Simulation summary

formula; space group; case; functional; remark; result
HfSSe; P21/m; ε_[001] = +0.8%, uniaxial; HSE06 hybrid DFT; -; computed direct band gap 1.462 eV
BAl3N4; Cm; -; r2SCAN meta-GGA; -; computed Eg 4.1 eV
BaMnO3; P63cm; +0.5% uniaxial strain along [0001]; DFT (PBE); -; magnetic moment per atom 0.6 μB per atom
ReMo2WS8; Pmm2; ε_[001] = +1.5%, uniaxial; PBE+D3(BJ); doubtful: the average over energy may be far from the value at the Fermi level itself, and can even change the other way; density of states N(E) averaged over approximately EF ± 0.4 eV 0.233 states/eV per atom